Calculated properties

PBEsol+SOC predicts that trigonal Rb₃ClBr₂ (P3̄m1, No. 164) has a formation enthalpy of -1.9 eV atom⁻¹. r2SCAN+rVV10 gives cubic CuAu₃Sn₄Sb₄ (P4̄3m, No. 215) (remark: doubtful: it includes the strain energy of another functional's geometry) a formation enthalpy of 0.0 eV atom⁻¹. PBEsol gives rhombohedral In₄N₃Sb (R3m, No. 160) a formation enthalpy of 0.1 eV atom⁻¹. PET-MAD-S 1.6+D3(BJ) (machine-learned potential) gives rhombohedral BeZn₃Se₄ (R3m, No. 160) a formation enthalpy of -0.9 eV atom⁻¹. PBEsol gives monoclinic CsLiCdO₂ (C2/m, No. 12) a formation enthalpy of -1.4 eV atom⁻¹. PBEsol predicts that tetragonal Ag₂CdGeSe₄ (I4̄, No. 82) has a formation enthalpy of -0.3 eV atom⁻¹. HSE06 gives hexagonal IrZn₂Ge (P6₃/mmc, No. 194) a formation enthalpy of -0.4 eV atom⁻¹. OFR2 predicts that hexagonal NaCuSe (P6₃/mmc, No. 194) has a formation enthalpy of -0.7 eV atom⁻¹. r²SCAN predicts that Ba2CuZn (R3m) has a formation enthalpy of -0.1 eV atom⁻¹. r²SCAN gives cubic MgScPtCu (F4̄3m, No. 216) a formation enthalpy of -0.7 eV atom⁻¹. AM05 predicts that rhombohedral Hf₃Si₄C₇ (R3m, No. 160) (remark: doubtful: it includes the strain energy of another functional's geometry) has a formation enthalpy of 0.0 eV atom⁻¹. LDA predicts that hexagonal NbNiSn (P6₃/mmc, No. 194) (remark: doubtful: it includes the strain energy of another functional's geometry) has a formation enthalpy of -0.2 eV atom⁻¹. mBEEF gives rhombohedral TlBiS₂ (R3̄m, No. 166) a formation enthalpy of -0.4 eV atom⁻¹. SevenNet-l3i5 (machine-learned potential) gives rhombohedral BaPbF₆ (R3̄, No. 148) a formation enthalpy of -2.8 eV atom⁻¹. HSE06 gives monoclinic Ba₂AgAuO₄ (C2/m, No. 12) a formation enthalpy of -1.4 eV atom⁻¹. PBEsol predicts that orthorhombic RhPtAl₂ (Pmmm, No. 47) has a formation enthalpy of -1.0 eV atom⁻¹. vdW-DF-cx gives orthorhombic MoCu (Amm2, No. 38) (remark: doubtful: it includes the strain energy of another functional's geometry) a formation enthalpy of 0.3 eV atom⁻¹. HSE06 gives orthorhombic K₃HF₂ (Immm, No. 71) (remark: doubtful: it includes the strain energy of another functional's geometry) a formation enthalpy of -1.9 eV atom⁻¹. r2SCAN+rVV10 gives monoclinic Cu₄Hg₂SiGeS₈ (Pm, No. 6) a formation enthalpy of -0.5 eV atom⁻¹. SevenNet-0 (machine-learned potential) predicts that Co2Ge2STe3 (R3m) has a formation enthalpy of -0.1 eV atom⁻¹. LDA+SOC gives tetragonal Fr₂GeCl₄ (I4/mmm, No. 139) (remark: doubtful: it includes the strain energy of another functional's geometry) a formation enthalpy of -1.6 eV atom⁻¹. HSE06 gives rhombohedral ZnO (R3m, No. 160) a formation enthalpy of -1.5 eV atom⁻¹. Experiment gives ZnO (zincite, P63mc) a formation enthalpy of -348 kJ/mol (298 K). r²SCAN predicts that Ag2AlAsS4 (P1) (remark: doubtful: it includes the strain energy of another functional's geometry) has a formation enthalpy of -0.4 eV atom⁻¹. PET-OMAD-S (machine-learned potential) predicts that TaMoSi (Fmmm) has a formation enthalpy of -0.5 eV atom⁻¹. HSE06 gives tetragonal MgY₂SiO₆ (I4/m, No. 87) a formation enthalpy of -3.3 eV atom⁻¹. PBEsol predicts that orthorhombic YScSn₂ (Amm2, No. 38) has a formation enthalpy of -0.7 eV atom⁻¹. PET-OMat-S (machine-learned potential) gives tetragonal ScIrSi₃ (I4mm, No. 107) a formation enthalpy of -0.6 eV atom⁻¹. optB88-vdW predicts that trigonal RbPbIrH₆ (P3m1, No. 156) has a formation enthalpy of -0.3 eV atom⁻¹. PBEsol gives hexagonal Y₂ZrAl₆ (P6/mmm, No. 191) a formation enthalpy of -0.5 eV atom⁻¹. MACE-MPA-0 (machine-learned potential) gives rhombohedral Pb₅Se₃Te₂ (R3m, No. 160) a formation enthalpy of -0.3 eV atom⁻¹. PBEsol+D3(BJ) gives trigonal InAu₂ZnAl (P3m1, No. 156) a formation enthalpy of -0.2 eV atom⁻¹. rev-vdW-DF2 predicts that V2Ru3In (P4/mmm) has a formation enthalpy of -0.2 eV atom⁻¹.